NbPd2Al (No. 123) (under an applied pressure of 4 GPa) was studied in MACE-MPA-0 (machine-learned potential), where its V/N equals 14.9 Å³ per atom.

Cd4SnTe5 (No. 139) was studied in DFT-r2SCAN, where its ρ equals 6.949 g/cm3, its average distance from each atom to its closest neighbor equals 3.030 Å, its cell parameter a equals 4.332 Å, its unit-cell edge length c equals 30.72 Å and its mean distance between the tellurium site and the 6 closest atoms equals 3.066 Å.